Formula, Case, Functional, Remark, Thermochemical threshold at 0 K [eV]
the gas-phase dissociative electron attachment e⁻ + AlMeI → AlMe + I⁻, -, CCSD(T)//ωB97X-D3(BJ), not checked against measurements, -0.88
gas-phase dissociative electron attachment e⁻ + CuCp(py) → CuCp⁻ + pyridine, py: pyridine, r2SCAN-D4//ωB97X-D3(BJ), not checked against measurements; a structure keeps a stray imaginary mode, 0.90
gas-phase ion-pair formation e⁻ + S(OH)(OiPr) → S(OH)⁻ + OiPr⁺ (rearranged) + e⁻, -, ωB97M-V//ωB97X-D3(BJ), not checked against measurements, 6.81
gas-phase dissociative electron attachment e⁻ + HfI(NMe2) → HfI + NMe2⁻, -, B2GP-PLYP-D3(BJ)//ωB97X-D3(BJ), not checked against measurements; spin-contaminated, 3.85